We ran PBEsol on PbMg5Se4Te2 (P3m1) and found that its volume is 30.3 Å³ per atom. We ran PET-MAD-S 1.6+D3(BJ) (machine-learned potential) on C6H12Se2 (P-1) (under 0.5 GPa pressure) and found that its volume is 9.9 Å³ per atom.